First-principles data

compound; symmetry; case; functional; N(E) within ~0.4 eV of E_F [states/eV per atom]
Sc4IrPd3; P4/mmm, #123; Li_Pd center (14-fold site), substituted fraction x = 1/12; HSE12s; 0.491
vanadium aluminium carbide MAX phase; P6_3/mmc, #194; Pb_V center, 6.25% Pb-doped; DFT-r2SCAN; 0.548